Calculated properties

GGA-PBEsol run on SmScGe (100) surface (#139), 4.3 Å thick layer finished: specific surface energy = 1.0 J/m2